{"compound": "methylated amorphous SiO2 with 2.8 × 10¹⁴ Si-CH3/cm² and 1.4 × 10¹⁴ OH/cm² (SiOCH model)", "system": "reaction [C4H10O3P]* + Ru(tmm)(CO)3 → [C4H10O3P]Ru(tmm)(CO)2* + CO (Ru(tmm)(CO)3 = tricarbonyl(trimethylenemethane)ruthenium) at a full inhibitor layer of butylphosphonic acid (bound by BuPO3H2 + OH* → PC4H10O3* + H2O; 0.7 per nm²), in-plane cell area 1.45 nm², pressure of the gas 10 Pa", "method": "transition-state theory on r²SCAN+rVV10", "remark": "not checked against measurements; an unconfirmed saddle; one patch of a glass that a learned potential made; the slab may have a lower form; with estimated vibrations", "log10 of the net rate per site in s⁻¹, ignoring competing reactions (150 °C)": -17.1, "log10 of the net rate per site in s⁻¹, ignoring competing reactions (250 °C)": -13.9, "log10 of the net rate per site in s⁻¹, ignoring competing reactions (350 °C)": -11.8}
{"compound": "amorphous Si3N4 surface with 4.3 NH2 nm⁻² and 4.3 NH nm⁻²", "system": "reaction Mo(CO)6 → MoC6O6(NH2)* (in which the surface's Si-N bond parts, with what it took from the surface in brackets), in-plane cell area 1.16 nm², pressure of the gas 10 Pa", "method": "transition-state theory on HSE06-D3(BJ)//r²SCAN+rVV10", "remark": "r2SCAN+rVV10 missed its lab check on sticking probabilities; its edge-sharing tetrahedra may be unusually reactive; one patch of a glass that a learned potential made; the product can fall back, so it assumes a further step that takes 1 s; the slab has a lower form; with estimated vibrations", "log10 of the net rate per site in s⁻¹, ignoring competing reactions (150 °C)": -11.6, "log10 of the net rate per site in s⁻¹, ignoring competing reactions (250 °C)": -9.4, "log10 of the net rate per site in s⁻¹, ignoring competing reactions (350 °C)": -8.2, "log10 of the net rate per site in s⁻¹, ignoring competing reactions (450 °C)": -8.6}